We ran PBEsol ΔSCF on r2SCAN+rVV10 geometries on a Cl atom (bonded to Si of the surface) of reacted SiMe2Cl2 (split into C2H6ClSi (on Si) and Cl (on Si)) on bare Si(100) in the p(2×2) buckled-dimer reconstruction (coverage 0.85 per nm²) (remark: not checked against measurements; other products may be lower) and found that its core-level Cl 2p3/2 binding-energy shift (relative to Cl bonded to Si in gaseous SiMe2Cl2) is -1.77 eV.
When an O atom (bonded to 1 In and 2 Ga; 3.22 Å from the defect) at an O vacancy (charge 0; the missing O was bonded to 1 Ga and 3 Zn; nearest metals Ga at 1.6 Å, Zn at 1.7 Å, Zn at 2.5 Å, Zn at 2.6 Å and Zn at 3.7 Å) in a-InGaZnO4 at a low density of 5.24 g/cm³ is calculated with r²SCAN (remark: not checked against measurements; a learned potential made the glass; with the core hole its sign may differ), the ΔE_B(O 1s, initial state) with respect to the pristine-film O average is -0.10 eV and the initial-state ΔBE(O 1s) vs. the same atom without the defect is -0.35 eV.
When Ru (space group P63/mmc) (under a constant hydrostatic pressure of 8 GPa, in tension along [0001], other stresses relaxed, stress and strain counted from the hydrostatic state) is calculated with r²SCAN (remark: not checked against measurements; in r2SCAN an instability sets in before the peak), the ideal strength in tension (first peak of the true stress vs. strain curve) is 59.0 GPa and the engineering strain at the peak of the tensile stress–strain curve is 17.5 %.
We ran HSE06 on the Al_{Si} defect in low quartz (SiO2) (net spin 1 μB at charge 0 and 0 μB at charge -1) (remark: such barriers missed their lab check, and real ones can be far lower) and found that its classical barrier for hole capture at charge state -1 (configuration-coordinate diagram) is 0.20 eV and its Marcus barrier for hole capture in charge state -1 is 0.02 eV.
We ran rev-vdW-DF2//r2SCAN+rVV10 on MoO2Br2 adsorbed on a full inhibitor layer of acetylacetone (enol) (bound by Hacac → C5H7O2* + ½ H2; 3.3 per nm²), less one molecule per cell, on bare (110) face of molybdenum (1.54 nm² cell) (remark: not checked against measurements) and found that its molecular ΔE_ads (negative for binding) is -4.04 eV.
When a freestanding (110) thin film (t = 1.81 nm) of MoSi2 (space group I4/mmm, No. 139) (8 atomic layers, with 5.6 N atoms/nm² adsorbed in an ordered layer on the top face, 300 K, current along [1-1-1]) is calculated with RPBE on rescaled r2SCAN geometries (remark: not checked against measurements), the ballistic conductance normalised to width is 5.14 G₀/nm, the ballistic conductance per unit cross-sectional area is 0.218 ×10¹⁵ S/m², the area-normalized ballistic conductance relative to bulk is 1.50, the relative conductivity σ/σ_bulk (constant-τ approximation, same τ for both) is 0.800 and the ballistic conductance ratio G/G_clean (same crystallographic direction) is 0.750.
When a v_{O}-v_{Hf} pair in ferroelectric orthorhombic HfO2 (charge -3, spin 1/2, on the O site with 3 Hf at a mean 2.10 Å, about C1 symmetry, nucleus: O with 4 Hf at 2.12 to 2.24 Å, 2.24 Å from the atom with the most spin) is calculated with DD-PBE0 on HSE06 geometries (remark: the electron may be partly the host's own), the isotropic part of the ¹⁷O hyperfine tensor is -15.5 MHz, the axial component of the ¹⁷O hyperfine tensor, (A∥ − A_iso)/2 is -1.37 MHz, the ¹⁷O quadrupolar coupling constant C_Q is -1.40 MHz and the Voronoi spin population of the atom is 0.013 electrons.